InBN2 (Cm, No. 8) by DFT-PBE -> mass per unit volume 6.167 g cm⁻³, mean nearest-neighbour (NN) spacing 1.743 Å, unit cell dimension a 11.18 Å, lattice constant b 2.995 Å, c-axis length 5.513 Å, lattice angle β of the conventional cell 116.3 °
La4ZrSi2O12 (R-3, No. 148) by DFT-PBEsol (remark: doubtful) -> conduction-band effective mass 2.39 m_0
zinc-blende gallium arsenide (F-43m, No. 216), point defect Ge_Ga, 12.5% Ge doping by DFT-r2SCAN -> calculated gap between the highest occupied and lowest unoccupied levels 0.000 eV
MnCoAlSi (F-43m), (110) surface, 7.9 Å film by DFT-PBEsol (remark: doubtful) -> WF 4.86 eV
GeP (germanium phosphide) (C2/m, No. 12) by PET-OMAD-S+D3(BJ) (machine-learned potential) -> formation energy -0.03 eV per atom [experiment: formation enthalpy -21 kJ/mol, or -0.109 eV/atom (298.15 K)]
Zr3ScB2C4 (Amm2, No. 38) by PET-OMAD-S (machine-learned potential) -> average volume per atom 11.6 Å3/atom
PtSeTe (P3m1, No. 156), (11-20) facet, 5.9 Å thick film by DFT-PBEsol -> mean nearest-neighbour (NN) spacing 2.511 Å, film thickness t from the outermost nuclear positions 3.781 Å, shortest nearest-neighbor distance 2.420 Å
L11 NiCu (R-3m), (10-10) surface, 6.4 Å film by DFT-PBEsol -> mean nearest-neighbour (NN) spacing 2.405 Å, film thickness t from the outermost nuclear positions 5.452 Å, shortest nearest-neighbor distance 2.357 Å